Simulation summary

- cubic NaI (Fm-3m, cubic): r²SCAN+rVV10 maximum phonon frequency at Γ with the non-analytical term correction 179 cm^-1, long-wavelength LO phonon frequency ω<sub>LO</sub> 179 cm^-1 [observed: zone-centre LO phonon 182 cm⁻¹]
- Ti<sub>2</sub>InC MAX phase: revPBE (remark: the same as without the splitting, since it is a metal in revPBE) maximum phonon frequency at Γ with the non-analytical term correction 613 cm^-1
- zinc-blende GaN: PBE+D3 maximum phonon frequency at Γ with the non-analytical term correction 709 cm^-1, long-wavelength LO phonon frequency ω<sub>LO</sub> 709 cm^-1 [observed: zone-centre LO phonon 741 cm⁻¹ (zincblende, 300 K, Raman scattering)]
- Co3O4 (Fd-3m): B3LYP maximum phonon frequency at Γ with the non-analytical term correction 715 cm^-1
- geikielite (MgTiO3) (R-3): r²SCAN, harmonic maximum phonon frequency at Γ with the non-analytical term correction 815 cm^-1
- Li2ZrF6 (P-31m): r²SCAN+D3 maximum phonon frequency at Γ with the non-analytical term correction 642 cm^-1
- galena (PbS) (Fm-3m): HSE06+D3 maximum phonon frequency at Γ with the non-analytical term correction 235 cm^-1, long-wavelength LO phonon frequency ω<sub>LO</sub> 235 cm^-1 [observed: zone-centre LO phonon 212 cm⁻¹ (cubic)]
- rhombohedral Sn<sub>4</sub>As<sub>3</sub> (R-3m, rhombohedral): HSE06 (remark: the same as without the splitting, since it is a metal in HSE06) maximum phonon frequency at Γ with the non-analytical term correction 175 cm^-1
- cubic perovskite KCoF<sub>3</sub>: r²SCAN+rVV10 (remark: with PBEsol+U's ε∞) maximum phonon frequency at Γ with the non-analytical term correction 533 cm^-1
- 1T-VSe<sub>2</sub>: vdW-DF3-opt2 (remark: the same as without the splitting, since it is a metal in vdW-DF3-opt2) maximum phonon frequency at Γ with the non-analytical term correction 339 cm^-1
- rock-salt NaCl (Fm-3m): revPBE maximum phonon frequency at Γ with the non-analytical term correction 234 cm^-1, long-wavelength LO phonon frequency ω<sub>LO</sub> 234 cm^-1 [observed: zone-centre LO phonon 264 cm⁻¹ (NaCl structure, 80 K, inelastic neutron scattering)]
- 2H-SnS<sub>2</sub> (P-3m1, trigonal): r²SCAN+rVV10, harmonic maximum phonon frequency at Γ with the non-analytical term correction 359 cm^-1